| Formula | Symmetry | Functional | DOS at the Fermi level (SOC included) [per eV per atom] |
|---|---|---|---|
| YbY2RhPd2Pb3 | No. 38 | DFT-r2SCAN | 1.01 |